First-principles data

Calculations on diffusion of the Al self-interstitial in bulk Al3Sc with RPBE+D4 (remark: the same calculation in r2SCAN missed its lab check) yield a diffusion barrier of 0.05 eV.